At the DFT-r2SCAN level, hexagonal SrCd<sub>6</sub>Zn<sub>4</sub> [P-6m2] shows an incompressibility of 58 GPa. At the DFT-r2SCAN level, tetragonal Ti<sub>8</sub>Ru<sub>3</sub>Cu<sub>5</sub> [P4mm] shows an incompressibility of 157 GPa. At the DFT-PBEsol level, trigonal MgZn<sub>2</sub>S<sub>3</sub> [P-3m1] shows an incompressibility of 92 GPa. At the SevenNet-l3i5 (machine-learned potential) level, rhombohedral YCuF<sub>6</sub> [R-3] shows an incompressibility of 11 GPa. At the rVV10 level, TaPtSSe3 [P3m1] shows an incompressibility of 43 GPa. At the PET-OMAD-S (machine-learned potential) level, trigonal HfTaVN<sub>3</sub> [P3m1] shows an incompressibility of 266 GPa. According to PET-MAD-S 1.6 (machine-learned potential), monoclinic K<sub>4</sub>In<sub>4</sub>Po<sub>3</sub>Te [Cm] has an incompressibility of 21 GPa. At the DFT-PBEsol level, tetragonal Ru<sub>5</sub>Pt<sub>4</sub>Mn [P4/mmm] (remark: not the ground state; doubtful) shows an incompressibility of 319 GPa. At the PET-MAD-S 1.6 (machine-learned potential) level, rhombohedral Hf<sub>5</sub>Ga<sub>2</sub>N<sub>3</sub> [R-3m] shows an incompressibility of 168 GPa. According to BEEF-vdW, cubic Sr<sub>3</sub>GeS [Pm-3m] has an incompressibility of 29 GPa. At the SG4 level, tetragonal Hg<sub>2</sub>SiTe<sub>4</sub> [I-42m] shows an incompressibility of 24 GPa. According to WC, Li4ZrS4 [I-42m] has an incompressibility of 24 GPa. At the MACE-MPA-0 (machine-learned potential) level, monoclinic Co<sub>6</sub>Mn<sub>5</sub>Fe [C2/m] shows an incompressibility of 89 GPa. According to DFT-PBEsol, orthorhombic ZrRhPdCo [Pmmm] has an incompressibility of 201 GPa. At the DFT-r2SCAN level, monoclinic K<sub>2</sub>TlInSb<sub>2</sub> [Cm] shows an incompressibility of 20 GPa. According to DFT-PBEsol, tetragonal YGe<sub>3</sub> [I4/mmm] has an incompressibility of 76 GPa. At the PET-OMat-S (machine-learned potential) level, trigonal V<sub>3</sub>Si<sub>5</sub>C<sub>8</sub> [P3m1] shows an incompressibility of 196 GPa. According to PET-MAD-S 1.6 (machine-learned potential), hexagonal LiNbTe<sub>2</sub> [P6<sub>3</sub>/mmc] has an incompressibility of 51 GPa. At the DFT-PBEsol level, monoclinic Bi<sub>2</sub>AlS<sub>4</sub>Cl [C2/m] shows an incompressibility of 26 GPa. At the DFT-r2SCAN level, trigonal CsPdO<sub>6</sub>I [P312] shows an incompressibility of 56 GPa. According to DFT-r2SCAN, hexagonal ZrCr<sub>2</sub>AlC<sub>2</sub> [P6<sub>3</sub>/mmc] (on the lattice of TiCr2AlC2) has an incompressibility of 228 GPa. At the DFT-r2SCAN level, tetragonal PbCdF<sub>4</sub> [P4/mmm] shows an incompressibility of 94 GPa. According to PET-OMat-S (machine-learned potential), rhombohedral La<sub>4</sub>Ag<sub>2</sub>PbGa [R-3m] has an incompressibility of 48 GPa. According to DFT-HSE06, rhombohedral SrSiF [R-3m] has an incompressibility of 64 GPa.